Computed values

Within DFT-r2SCAN, RbNiH$_{3}$ in P6$_{3}$/mmc, no. 194 is found to have a quadrupole coupling size (Ni) of 10.3 MHz, a highest NQR line (Ni) of 5.16 MHz, a field gradient Vzz (H) of -0.49 ×10²¹ V/m², a field gradient's asymmetry (H) of 0.39, a quadrupole coupling size (H) of 0.034 MHz and a highest NQR line (H) of 0.029 MHz.
Ca2Pt3Sb in R-3m was studied in DFT-r2SCAN, where its quadrupole coupling size (Sb) equals 142 MHz and its highest NQR line (Sb) equals 42.6 MHz.
La2Pd5Cu2Ag in P4/mbm was studied in DFT-r2SCAN, where its quadrupole coupling size (Cu) equals 42.8 MHz, its highest NQR line (Cu) equals 21.8 MHz, its field gradient Vzz (Ag) equals -7.23 ×10²¹ V/m² and its field gradient's asymmetry (Ag) equals 0.00.
Within r2SCAN+U, 6H hexagonal perovskite Ba$_{3}$Cr$_{2}$MoO$_{9}$ is found to have a quadrupole coupling size (Mo) of 0.961 MHz and a highest NQR line (Mo) of 0.288 MHz.